{"formula": "ordered MoS1.5Se0.5", "sg": "No. 164", "xc": "PBE+D3(BJ)", "lattice parameter a [Å]": 3.179, "unit-cell edge length c [Å]": 24.49, "crystallographic density Dx [g/cm3]": 5.687, "average nearest-neighbour interatomic distance [Å]": 2.421}
{"formula": "GeSiO4", "sg": "Cmmm", "case": "-1.5% uniaxial strain along [100]", "xc": "GGA-PBEsol", "lattice parameter a [Å]": 5.971, "cell length b [Å]": 6.121, "unit-cell edge length c [Å]": 2.800, "crystallographic density Dx [g/cm3]": 5.345, "average nearest-neighbour interatomic distance [Å]": 1.796, "shortest Si–X distance (X in the first shell) [Å]": 1.770}
{"formula": "ScAu2", "sg": "No. 139", "xc": "GGA-PBEsol", "lattice parameter a [Å]": 3.508, "unit-cell edge length c [Å]": 8.691, "crystallographic density Dx [g/cm3]": 13.63, "average nearest-neighbour interatomic distance [Å]": 2.850, "measured": "a = 3.508, c = 8.725 Å (MoSi2 type)"}
{"formula": "ordered W0.5Mo0.5S2", "sg": "No. 187", "case": "(0001) plane strained biaxially by -1.2%", "xc": "PBE+D3(BJ)", "lattice parameter a [Å]": 3.113, "unit-cell edge length c [Å]": 12.15, "crystallographic density Dx [g/cm3]": 6.644, "average nearest-neighbour interatomic distance [Å]": 2.395, "shortest S–X distance (X in the first shell) [Å]": 2.391, "longest S–X distance (X = first-shell neighbor) [Å]": 2.400}
{"formula": "potassium tantalum oxide", "sg": "No. 62", "xc": "r²SCAN", "lattice parameter a [Å]": 5.194, "cell length b [Å]": 12.39, "unit-cell edge length c [Å]": 4.730, "crystallographic density Dx [g/cm3]": 5.847, "average nearest-neighbour interatomic distance [Å]": 2.067, "shortest Ta–X distance (X any atom) [Å]": 1.922, "measured": "KTaO3 (cubic perovskite, Pm-3m): density 7.022 g/cm³ (calculated from crystal structure)"}
{"formula": "Sn4S3Se5", "sg": "Cm", "case": "Cm order with 46% unlike pairs", "xc": "PBE+D3(BJ)", "lattice parameter a [Å]": 24.66, "cell length b [Å]": 3.779, "unit-cell edge length c [Å]": 6.532, "crystallographic density Dx [g/cm3]": 5.454, "average nearest-neighbour interatomic distance [Å]": 2.648, "lattice parameter β (conventional cell) [°]": 105.0}
{"formula": "TiCoPtAl", "sg": "No. 47", "xc": "GGA-PBE", "lattice parameter a [Å]": 3.369, "cell length b [Å]": 4.031, "unit-cell edge length c [Å]": 4.160, "crystallographic density Dx [g/cm3]": 9.665, "average nearest-neighbour interatomic distance [Å]": 2.627, "shortest Ti–X distance (X in the first shell) [Å]": 2.627}
{"formula": "Li6CSe", "sg": "P-6m2", "xc": "r²SCAN", "lattice parameter a [Å]": 4.056, "unit-cell edge length c [Å]": 7.362, "crystallographic density Dx [g/cm3]": 2.099, "average nearest-neighbour interatomic distance [Å]": 2.171, "shortest C–X distance (X in the first shell) [Å]": 2.058, "longest C–X distance (X = first-shell neighbor) [Å]": 2.058}
{"formula": "HFeSe2", "sg": "Pnnm", "xc": "GGA-PBEsol", "lattice parameter a [Å]": 5.201, "cell length b [Å]": 5.796, "unit-cell edge length c [Å]": 3.614, "crystallographic density Dx [g/cm3]": 6.548, "average nearest-neighbour interatomic distance [Å]": 1.870, "shortest Se–X distance (X in the first shell) [Å]": 1.705}
{"formula": "GeSi2O6", "sg": "No. 21", "case": "pressure: 3 GPa", "xc": "GGA-PBEsol", "lattice parameter a [Å]": 5.105, "cell length b [Å]": 8.928, "unit-cell edge length c [Å]": 5.645, "crystallographic density Dx [g/cm3]": 2.902, "average nearest-neighbour interatomic distance [Å]": 1.622}
{"formula": "EuOs2Si2", "sg": "No. 70", "xc": "PBE+U", "lattice parameter a [Å]": 6.051, "cell length b [Å]": 10.19, "unit-cell edge length c [Å]": 12.68}
{"formula": "PZT 60/40", "sg": "No. 8", "case": "under uniaxial strain of +2% in the [100] direction", "xc": "GGA-PBEsol", "lattice parameter a [Å]": 17.58, "cell length b [Å]": 5.700, "unit-cell edge length c [Å]": 7.136, "crystallographic density Dx [g/cm3]": 8.000, "average nearest-neighbour interatomic distance [Å]": 2.051, "shortest Pb–X distance (X in the first shell) [Å]": 2.409}